| crystal | space group | method | enthalpy of formation [eV atom⁻¹] |
|---|---|---|---|
| HfTaNbC3 | Imm2 | DFT-PBEsol | -0.79 |
| Al6P3Sb2As | Pm | DFT-PBE | -0.40 |
| tetragonal NiCoIr10Mg4B4 | P4/m | PET-OMat-S (machine-learned potential) | -0.38 |
| tetragonal In2BaSiGe | I4mm | PET-OMat-S (machine-learned potential) | -0.22 |